Task: estimate the DFT (PBEsol) result for Ga4PAsSb2 (Cm).
Answer: formation energy from the elements -0.20 eV atom⁻¹

Q: What does DFT (PBEsol) give for HfZr2TiO8 (Pm) (remark: doubtful)?
A: The electron effective mass m* is 2.95 m_e.

Q: What does PET-MAD-S 1.6 (machine-learned potential) give for Pb3Si (R3m) (remark: without LO-TO splitting)?
A: The highest optical phonon frequency at Γ is 283 cm^-1.

Task: estimate the rSCAN result for Ga3AlO6 (Cm) (+4.5% shear strain between [100] and [010]).
Answer: electron effective mass m* 0.28 m_e

Q: What does WC give for Ag (Fm-3m)?
A: The density of states within about 0.4 eV of the Fermi energy is 0.271 states/eV per atom.

Task: estimate the rSCAN result for a sheet of In3Se2S (+1% biaxial strain in its plane) (remark: doubtful).
Answer: CBM depth below vacuum 4.57 eV

Task: estimate the revPBE result for platinum monogermanide (PtGe) (F-43m) (on the lattice of SnGe) (remark: without LO-TO splitting).
Answer: highest optical phonon frequency at Γ 106 cm^-1

Q: What does TPSS give for SnNbTe4 (P-6m2) (at 4 GPa)?
A: The theoretical VBM–CBM gap is 0.00 eV.

Task: estimate the DFT-LDA result for SnBr4 (P21/c).
Answer: electron effective mass m* 0.52 m_e

As measured, GaN (P63mc) has a band gap of 3.4 eV (hexagonal).
Task: estimate the GW (G0W0 from PBE) result for wurtzite GaN (P63mc).
Answer: theoretical E_g^dir 2.914 eV

Q: What does DFT (PBE) give for CaPt2Al9 (P6/mmm) (-1% biaxial strain in the (0001) plane) (remark: doubtful)?
A: The density of states within about 0.4 eV of the Fermi energy is 0.317 states/eV per atom.

Q: What does r2SCAN meta-GGA give for In5NAs4 (R3m)?
A: The volume per atom is 25.8 Å3/atom.